DFT results

Q: What does HSEsol give for Na₂CdSnS₄ (I4̄)?
A: The formation energy is -0.89 eV/atom.

Q: What does r2SCAN+D4 give for ZrIrBi (F4̄3m)?
A: The formation energy is -0.78 eV/atom.

Q: What does r²SCAN give for LiGaSn (P6₃mc)?
A: The formation energy is -0.27 eV/atom.

Q: What does r²SCAN give for AgBaSF (P4/nmm)?
A: The formation energy is -2.27 eV/atom.